We ran r²SCAN+rVV10 on the reaction Hf* + F* + HCOOH(g) → Hf(HCOO)* + HF(g) at a top Hf atom (originally bonded to 6 F) on non-crystalline HfF4 (1.39 nm² surface cell) (remark: not checked against measurements; one site of one small amorphous model) and found that its ΔE_rxn for the ligand-uptake step is -0.37 eV. When a Zn atom (bonded to 4 O at 1.92 to 1.98 Å) in amorphous InGaZnO4 quenched at 3 K/ps (pristine, quenched model 1) is calculated with r²SCAN (remark: such values missed their lab check; a learned potential made the glass), the zinc-67 quadrupolar coupling C_Q is -15.7 MHz and the asymmetry parameter of the nuclear quadrupole interaction is 0.72. We ran r²SCAN+rVV10 on a single bismuth atom on free-standing graphene with a V2(555-777) defect (adsorbed state, relaxed) (remark: this method missed its lab check) and found that its magnitude of z relative to the sheet midplane is 2.52 Å. When MoO2(NH)Cl* dissociation to MoO2(NH)* and Cl* on the Mo/N termination of β-Mo2N(001) is calculated with rev-vdW-DF2 (remark: this method missed its lab check; the program warned about an electronic state), the transition-state energy relative to the adsorbed reactant is 0.22 eV. When CH3C(C)C(C)CH on Ru(10-11) is calculated with rev-vdW-DF2 (remark: this method missed its lab check), the formation energy referenced to gas-phase CH4 and H2 is 5.01 eV. When Ta(NMe2)5 adsorbed on 4H-SiC(0001), with one OH on each top Si atom (molecular adsorption, coverage 1.02 nm⁻²) is calculated with RPBE-D3//r²SCAN+rVV10 (remark: not checked against measurements; an idealized termination), the adsorption energy E_ads (negative = exothermic) is -0.76 eV. We ran r²SCAN on interstitial O next to interstitial O in diamond cubic Si (Fd-3m) (charge 0, Cs symmetry, local vibrational mode: the 2nd highest of 4, an asymmetric Si-O-Si stretch) and found that its harmonic vibrational frequency is 1028 cm-1, its harmonic vibrational frequency (64-site supercell, single k-point) is 1004 cm-1 and its harmonic vibrational wavenumber after ¹⁶O → ¹⁸O substitution of both defect O atoms is 983 cm-1. We ran HSE06 on Cu on C's site in C (Fd-3m) (net spin 2 μB at charge -1 and 1 μB at charge -2) and found that its configuration-coordinate difference ΔQ between the q = -1 and q = -2 equilibrium geometries is 0.74 amu^½ Å and its max. atomic displacement, -1/-2 is 0.07 Å. When substitutional lithium on the silicon site in TiSi2 (Fddd) is calculated with optB86b-vdW on r²SCAN geometries (remark: not checked against measurements), the dissolution energy of Li with elemental bulk Li and Si as reference states is 1.49 eV. We ran PBE0-D3(BJ)//ωB97X-D3(BJ) on the gas-phase dissociative ionization e⁻ + Si(vinyl) → Si + C2H3⁺ + 2 e⁻ (remark: not checked against measurements) and found that its 0 K thermochemical threshold energy is 12.16 eV. When B33 HfPt (DFT-r2SCAN optimised structure, a0 < c0 < b0) is calculated with HSE06 + Boltzmann transport with a constant mean free path (remark: the same calculation in r2SCAN missed its lab check; the lattice has imaginary phonons at 295 K in one or more functionals), the low-field ordinary Hall constant at 295 K for a field applied along the a direction (positive if hole-like) is -1.92 ×10⁻¹⁰ m³/C, the ordinary RH (B ∥ b, B → 0, 295 K) is 0.611 ×10⁻¹⁰ m³/C, the ordinary Hall coefficient R0 in the low-field limit (T = 295 K, H ∥ c, negative for electrons) is -1.07 ×10⁻¹⁰ m³/C and the ordinary Hall effect (OHE) coefficient averaged over orientations at 295 K (weak field, negative for electrons) is -0.793 ×10⁻¹⁰ m³/C. We ran HSE06//r²SCAN+rVV10 on initially bare bixbyite In2O3(111), after replacing 6.8 O per nm² by 2 F each (1.78 nm² cell) (remark: a rebuilt layer, which a real surface needn't reach) and found that its valence band edge of the top half of the slab, referenced to the vacuum level is -8.62 eV and its conduction band minimum of the slab's upper half relative to vacuum is -5.59 eV. We ran r²SCAN+rVV10 with HSE06 band edges on an arsenic interstitial defect in 2H-WSe2 (Δμi = 0 for all elements, relative to the elemental phases) (remark: a lower state may be missing; not checked against measurements) and found that its formation energy (EF = Eg/2) is 3.97 eV and its lowest-formation-energy charge state at midgap is -1 e. We ran r²SCAN+rVV10 on the reaction [C2H3O2]* + MoO2(acac)2 → acac* + [C2H3O2]MoO2(acac) (MoO2(acac)2 = bis(acetylacetonato)dioxomolybdenum) at a full inhibitor layer of acetic acid (bound by AcOH + NH2* → C2H3O2* + NH3; 4.3 per nm²), less one molecule per cell, on amorphous Si3N4 with 4.3 NH2 and 4.3 NH per nm² (1.16 nm² cell) (remark: not checked against measurements; its edge-sharing tetrahedra may be unusually reactive; one patch of a glass that a learned potential made; the slab has a lower form) and found that its energy of the separated products relative to the separated reactants is 0.58 eV. We ran r²SCAN on a Zn atom (bonded to 4 O; 3.47 Å from the defect) at an O vacancy (charge 0; the missing O was bonded to 4 Zn; nearest metals Zn at 1.4 Å, Zn at 1.9 Å, Zn at 1.9 Å, Ga at 3.3 Å and Zn at 3.5 Å) in amorphous oxide of Ga and Zn in the atomic ratio 1:5 (remark: not checked against measurements; a learned potential made the glass; with the core hole its sign may differ) and found that its initial-state Zn 1s core-level shift (CLS) from the mean Zn binding energy in the defect-free film is -0.14 eV and its initial-state contribution to the Zn 1s binding energy shift, referenced to the same atom with no defect present is -0.32 eV. When the reaction Si-C + H2O → Si-OH + H-C of one molecule with one Si-C bond in hydrogen-free a-SiOC containing 9 at.% carbon (Si42C10O64 cell) (at one 1.94 Å bond picked for a low transition state, with the attacked Si bonded to 3 O and 1 C, and the leaving C to 4 Si at angles of 106°, 110° and 114° to the bond, with the molecule beside it, before it reacts) is calculated with r²SCAN+rVV10 (remark: the glass is a bond-switching model), the Bader atomic charge Q of the attacked silicon centre is 3.09 e, the net Bader charge on the departing C is -2.73 e, the Bader charge q of the O from the incoming molecule is -1.28 e and the QTAIM charge of the transferred H atom is 0.64 e. We ran r²SCAN + SOC on Al5W (P6322) (r²SCAN geometry) and found that its (ρ₀λ)_a, constant mean free path is 22.6 ×10⁻¹⁶ Ω m², its ρ₀λ product along c (constant mean free path approximation) is 30.6 ×10⁻¹⁶ Ω m² and its ρ×λ figure of merit (constant mean free path, from the isotropic average of the conductivity tensor) is 24.7 ×10⁻¹⁶ Ω m². We ran HSE06 on ZrSb2 (Pnnm) (at the r2SCAN equilibrium geometry, lattice constants ordered c < a < b) and found that its ballistic conductance per unit area across the (111) plane is 0.0816 ×10¹⁵ S/m². When polar orthorhombic HfO2 (space group 29) with cation-site Mg at 3.12% and compensating O vacancies on 1.56% of the O sublattice ((111) thin film under +2% epitaxial strain, equal biaxial, one Hf31MgO63 SQS supercell, single-domain, Cartesian 1 along the longest lattice vector of the polar cell, 3 along +P with fluorite as the zero of polarization) is calculated with r²SCAN (remark: not checked against measurements), the stiffness matrix element C44 is 80 GPa, the stiffness matrix element C55 is 58 GPa and the stiffness matrix element C66 is 104 GPa. We ran LC-ωPBE-D3(BJ)/SMD//B3LYP-D4 on aqueous Ga-O scission with OH⁻ as the etching species (Ga(OH)2(H2O)-OGa(OH)2(H2O) cluster for Ga2O3) (extra explicit H2O: 3, etchant: 1 mol/L, reaction type: hydrolysis) (remark: this method missed its lab check; the change with temperature is unreliable; the metal has fewer neighbors than in many solids, so may react far more easily than its film; the metal may hold too few waters; ωB97M-V's barriers on metals are below measured ones; forms with a further bridge, which can be much lower, were left out) and found that its log10(k_Eyring/s⁻¹) per bond at 80 °C with 1 mol/L etchant is 8.4. We ran LC-ωPBE-D3(BJ)/SMD//B3LYP-D4 on HF-mediated hydrolytic cleavage of the Si–Cl bond of Si(OH)3-Cl in water (3 more waters included explicitly, 1 mol dm⁻³ etchant, proceeds directly with no adduct) (remark: this method missed its lab check) and found that its G_rel of the reactant complex (RC) at 25 °C, with the infinitely separated reactants set to zero is 25.6 kJ/mol, its free energy of activation for Si–O bond formation with Si–Cl bond cleavage and 2 hydrogen transfers at 25 °C, measured from the isolated reactants is 56.0 kJ/mol and its free energy of the product complex with respect to the isolated reactants at 25 °C is -6.7 kJ/mol. When the reaction HfCp(NMe2)3 → C11H22HfN3* + H* (by C-H scission; HfCp(NMe2)3 = (cyclopentadienyl)tris(dimethylamido)hafnium) on Cu (111), bare (0.88 nm² slab cell, gas phase at 10 Pa) is calculated with transition-state theory on r²SCAN+rVV10 (remark: this method missed its lab check on sticking probabilities; crowded by its periodic images), the Arrhenius Ea of the reaction from the adsorbed state at 250 °C is 0.59 eV, the log10 of the prefactor of the reaction from the adsorbed state in s⁻¹ at 250 °C is 15.0 and the log10 of the first-order rate constant for reaction of the adsorbed species, in s⁻¹, at 250 °C is 9.3. When Si nitride Si-N bond cleavage by H2PO4⁻ (Si(NH2)3-N(SiH3)2 cluster, aqueous phase) (associative pathway, 3 additional explicit waters, etchant concentration 1 mol/L) is calculated with ωB97M-V/C-PCM//B3LYP-D4 (remark: this method missed its lab check), the G_rel of the reactant complex (RC) at 25 °C, with the infinitely separated reactants set to zero is 18.3 kJ/mol, the G(TS1) − G(separated reactants) for Si–O formation at 25 °C is 50.8 kJ/mol, the relative free energy ΔG of the adduct IM1 at 25 °C (separated reactants taken as zero) is -4.7 kJ/mol, the relative Gibbs energy of TS2 (hydrogen transfer, 25 °C, separated reactants as zero) is 25.8 kJ/mol, the relative free energy at 25 °C of the adduct formed as the second intermediate, with the sum of the isolated reactants set to zero is 35.2 kJ/mol and the Gibbs energy ΔG of the Si–N bond-breaking transition state TS3 at 25 °C referenced to infinitely separated reactants is 36.4 kJ/mol. When the reaction Ta(HCl)(NH)* → Ta(NH)* + HCl* on N-terminated ε-TaN(10-11) is calculated with rev-vdW-DF2 (remark: a lower path, on which other bonds change too, may exist; a reactant or product has no intact minimum; further bonds break past the saddle), the TS Ta···Cl distance (bond cleavage) is 3.48 Å, the abs(ν_imag) at the TS, rigid slab is 61 cm-1, the net Bader charge on the adsorbate in the activated complex is 0.38 e and the ZPE correction to the forward barrier is 0.01 eV.